Calculated properties

Formula	Space group	Case	Theory	Remark	(0/2+) charge transition level above the VBM [eV]	(0/2+) charge transition level below the CBM [eV]
GeSb2Te4	R3m	Te on Ge's site	r²SCAN+rVV10 with HSE06 band edges	further charges may be stable	0.14	0.26